DFT results

crystal  space group  theory  ΔE$_{f}$ [eV/atom]
In$_{3}$Al$_{3}$P$_{3}$Sb$_{2}$As  P1  r2SCAN  -0.40